Calculated properties

Crystal; Symmetry; Functional; Result
CaCu₂Ge₄La; Amm2, No. 38; DFT-r2SCAN; product of resistivity and electron mean free path along the least favourable axis 33.1 ×10⁻¹⁶ Ω m²
Mg7Al13; P-3m1; DFT-r2SCAN; product of resistivity and electron mean free path along the least favourable axis 17.5 ×10⁻¹⁶ Ω m²
Ga₃NiZr₃; C2/m, No. 12; DFT-r2SCAN; product of resistivity and electron mean free path along the least favourable axis 34.2 ×10⁻¹⁶ Ω m²
La₂Ni₃PdSn₄; P4̄m2, No. 115; DFT-r2SCAN; product of resistivity and electron mean free path along the least favourable axis 19.0 ×10⁻¹⁶ Ω m²
MgBi2; C2/m; r2SCAN+rVV10; product of resistivity and electron mean free path along the least favourable axis 22.2 ×10⁻¹⁶ Ω m²
Ru₃Sc₂Ta; Cmmm, No. 65; DFT-r2SCAN; product of resistivity and electron mean free path along the least favourable axis 18.4 ×10⁻¹⁶ Ω m²
AlCaSi; P6₃/mmc, No. 194; DFT-r2SCAN; product of resistivity and electron mean free path along the least favourable axis 37.7 ×10⁻¹⁶ Ω m²
La₂NiRh₃Si₄; P4̄m2, No. 115; DFT-r2SCAN; product of resistivity and electron mean free path along the least favourable axis 46.8 ×10⁻¹⁶ Ω m²
Ti2NbGa4; I4/mmm; DFT-r2SCAN; product of resistivity and electron mean free path along the least favourable axis 28.1 ×10⁻¹⁶ Ω m²
La₆ScZn₂; C2/m, No. 12; DFT-r2SCAN; "product of resistivity and electron mean free path along the least favourable axis 25.0 ×10⁻¹⁶ Ω m²; transport spin polarization P_t 4 %"
WMo4Si3; I4/mcm; DFT-r2SCAN; product of resistivity and electron mean free path along the least favourable axis 19.2 ×10⁻¹⁶ Ω m²
GaIr₅; Cmmm, No. 65; DFT-r2SCAN; product of resistivity and electron mean free path along the least favourable axis 17.6 ×10⁻¹⁶ Ω m²
AgIn3; R-3m; DFT-r2SCAN; product of resistivity and electron mean free path along the least favourable axis 15.8 ×10⁻¹⁶ Ω m²
AlAuCaIn; Cmc2₁, No. 36; DFT-r2SCAN; product of resistivity and electron mean free path along the least favourable axis 31.3 ×10⁻¹⁶ Ω m²
PtScZn; Cmcm, No. 63; DFT-r2SCAN; product of resistivity and electron mean free path along the least favourable axis 19.1 ×10⁻¹⁶ Ω m²
In₂Rh₃Zr₂; R3̄m, No. 166; DFT-r2SCAN; product of resistivity and electron mean free path along the least favourable axis 27.6 ×10⁻¹⁶ Ω m²
Ce₂Hf₃N₆Pu; C2/m, No. 12; DFT-r2SCAN; product of resistivity and electron mean free path along the least favourable axis 46.1 ×10⁻¹⁶ Ω m²
Y3ZnGe3; C2/m; DFT-r2SCAN; "product of resistivity and electron mean free path along the least favourable axis 57.8 ×10⁻¹⁶ Ω m²; transport spin polarization P_t 0.0 %"
Ag₄LaY; Cmmm, No. 65; DFT-r2SCAN; product of resistivity and electron mean free path along the least favourable axis 20.5 ×10⁻¹⁶ Ω m²
As₂Pt₅; C2/c, No. 15; DFT-r2SCAN; product of resistivity and electron mean free path along the least favourable axis 23.7 ×10⁻¹⁶ Ω m²
CaMgIn2; P4/mmm; DFT-r2SCAN; product of resistivity and electron mean free path along the least favourable axis 26.1 ×10⁻¹⁶ Ω m²
Co3RhPt4; Pmma; DFT-r2SCAN; "product of resistivity and electron mean free path along the least favourable axis 15.8 ×10⁻¹⁶ Ω m²; transport spin polarization P_t 33 %"
ErMn₂; P6₃/mmc, No. 194; DFT-r2SCAN; product of resistivity and electron mean free path along the least favourable axis 55.1 ×10⁻¹⁶ Ω m²
Ba₂IrRh; Amm2, No. 38; DFT-r2SCAN; product of resistivity and electron mean free path along the least favourable axis 42.9 ×10⁻¹⁶ Ω m²